Calculated properties

compound	system	functional	remark	log10(net TOF / s⁻¹) at 150 °C, without competing reactions	log10(net TOF / s⁻¹) at 250 °C, without competing reactions	log10(net TOF / s⁻¹) at 350 °C, without competing reactions	log10(net TOF / s⁻¹) at 450 °C, without competing reactions
pristine Mo(110)	reaction MoF6 → MoF4* + F* + F*, 1.12 nm² cell, gas at 10 Pa	transition-state theory on r2SCAN+rVV10	this method missed its lab check on sticking probabilities; an upper limit; no saddle was found	4.2	4.2	4.2	4.1